Calculated properties

[DFT (PBEsol)] Sc2GaAl3N6 (Cm), +2% uniaxial strain along [001]: calculated minimum direct band gap = 3.092 eV
[r²SCAN+rVV10] Sn3PtSe8 (P-3m1), -1.6% biaxial strain in the (0001) plane: length of lattice vector a = 3.741 Å, cell length c = 24.51 Å, crystal density = 6.614 g/cm³, ⟨dNN⟩ = 2.649 Å, minimum first-shell distance around Sn = 2.692 Å, maximum first-shell Sn–neighbour separation r_max = 2.693 Å
[DFT (r2SCAN)] tetragonal NbV4Si3 (I4/mcm), +2.4% biaxial strain in the (001) plane: length of lattice vector a = 9.725 Å, cell length c = 4.750 Å, crystal density = 5.631 g/cm³, ⟨dNN⟩ = 2.487 Å, minimum first-shell distance around V = 2.524 Å, maximum first-shell V–neighbour separation r_max = 3.173 Å
[DFT (PBEsol)] MnCoTe2 (Pmma), -2% biaxial strain in the (001) plane (remark: doubtful): strain energy = 7.084 meV atom⁻¹
[DFT (r2SCAN)] monoclinic Ag2NiSn (Pm), +1.5% biaxial strain in the (001) plane: volume = 17 Å^3/atom
[PBE0] monoclinic HfPtS4 (P2/m): calculated band gap = 2.0 eV
[DFT (PBE)] tetragonal ordered Mg0.5Zn0.5Se (P4/mmm), +2.25% shear strain between [110] and [001] (remark: doubtful): density of states N(E) averaged over approximately EF ± 0.2 eV = 0.139 states/eV per atom
[DFT (PBEsol)] monoclinic ordered Ta0.5Nb1.5Se3 (Pm): density of states N(E) averaged over approximately EF ± 0.2 eV = 0.422 states/eV per atom